Computed values

| compound | space group | functional | remark | total magnetic moment per atom [μB per atom] |
|---|---|---|---|---|
| Ba3PbMn4O12 | No. 164 | PBEsol+U | not the ground state | 0.60 |